Calculated properties

* AgAlCl<sub>3</sub>I (space group P1, #1): r2SCAN meta-GGA density 3.195 g cm⁻³, mean nearest-neighbor separation 2.292 angstrom, a-axis lattice constant 5.837 angstrom, unit-cell parameter b 6.113 angstrom, c lattice constant 6.481 angstrom, mean bond length at the Al site for 3-fold coordination 2.148 angstrom
* WMnO4 (space group Cmcm): r2SCAN meta-GGA (remark: not the ground state) density 5.929 g cm⁻³, mean nearest-neighbor separation 1.831 angstrom, a-axis lattice constant 5.868 angstrom, unit-cell parameter b 8.752 angstrom, c lattice constant 6.605 angstrom, mean bond length at the W site for 4-fold coordination 1.784 angstrom; vs measured: WMnO4 (huebnerite, P2/c): density 7 g/cm³
* ordered Ta<sub>0.5</sub>Nb<sub>0.5</sub>N (space group Pmma, #51), 3/3 superlattice: r2SCAN meta-GGA density 11.79 g cm⁻³, mean nearest-neighbor separation 2.199 angstrom, a-axis lattice constant 5.607 angstrom, unit-cell parameter b 8.878 angstrom, c lattice constant 5.125 angstrom, mean bond length at the Nb site for 6-fold coordination 2.217 angstrom
* UBiTe (space group P4/nmm, #129): DFT (PBEsol) density 11.30 g cm⁻³, mean nearest-neighbor separation 3.115 angstrom, a-axis lattice constant 4.347 angstrom, c lattice constant 8.932 angstrom, mean bond length at the Bi site for 8-fold coordination 3.214 angstrom; vs measured: a = 4.434, c = 9.157 Å (ZrSiS type)
* YZrCoNiAl (space group Pmm2, #25), 1/1 superlattice: r2SCAN meta-GGA density 6.293 g cm⁻³, mean nearest-neighbor separation 2.561 angstrom, a-axis lattice constant 4.109 angstrom, unit-cell parameter b 5.301 angstrom, c lattice constant 7.868 angstrom, mean bond length at the Co site for 10-fold coordination 2.717 angstrom
* CoNiFe<sub>2</sub> (space group Imm2, #44): DFT (PBEsol) density 8.946 g cm⁻³, mean nearest-neighbor separation 2.434 angstrom, a-axis lattice constant 2.434 angstrom, unit-cell parameter b 8.128 angstrom, c lattice constant 4.302 angstrom, mean bond length at the Fe site for 12-fold coordination 2.469 angstrom
* TaNbCo<sub>3</sub>Ru (space group P2/c, #13), 2/2 superlattice: DFT (PBEsol) density 11.80 g cm⁻³, mean nearest-neighbor separation 2.507 angstrom, a-axis lattice constant 4.839 angstrom, unit-cell parameter b 9.483 angstrom, c lattice constant 8.206 angstrom, interaxial angle β in the conventional cell 124.4 deg
* CuPtCo<sub>2</sub>O<sub>4</sub> (space group P2/c, #13), 2/2 superlattice: r2SCAN meta-GGA density 9.089 g cm⁻³, mean nearest-neighbor separation 1.906 angstrom, a-axis lattice constant 6.073 angstrom, unit-cell parameter b 5.635 angstrom, c lattice constant 4.881 angstrom, interaxial angle β in the conventional cell 105.5 deg
* HfZrGa<sub>2</sub>Sn<sub>4</sub> (space group Cmmm, #65), 1/1 superlattice: r2SCAN meta-GGA density 8.551 g cm⁻³, mean nearest-neighbor separation 3.017 angstrom, a-axis lattice constant 6.052 angstrom, unit-cell parameter b 9.384 angstrom, c lattice constant 6.045 angstrom, mean bond length at the Zr site for 12-fold coordination 3.126 angstrom
* ordered PbSe<sub>0.5</sub>S<sub>0.5</sub> (space group R-3m, #166), 1/1 superlattice: r2SCAN meta-GGA density 7.779 g cm⁻³, mean nearest-neighbor separation 3.020 angstrom, a-axis lattice constant 4.297 angstrom, c lattice constant 21.04 angstrom, mean bond length at the S site for 6-fold coordination 3.001 angstrom, mean bond length at the Se site for 6-fold coordination 3.076 angstrom
* FeCoPt<sub>6</sub> (space group R-3m, #166), 2/2 superlattice: DFT (PBEsol) density 18.83 g cm⁻³, mean nearest-neighbor separation 2.712 angstrom, a-axis lattice constant 5.434 angstrom, c lattice constant 26.60 angstrom, mean bond length at the Fe site for 12-fold coordination 2.717 angstrom, mean bond length at the Co site for 12-fold coordination 2.716 angstrom
* In4AlBP2Bi4 (space group C222), 1 + 1 superlattice: r2SCAN meta-GGA density 6.489 g cm⁻³, mean nearest-neighbor separation 2.543 angstrom, a-axis lattice constant 6.168 angstrom, unit-cell parameter b 18.76 angstrom, c lattice constant 6.170 angstrom, mean bond length at the Al site for 4-fold coordination 2.768 angstrom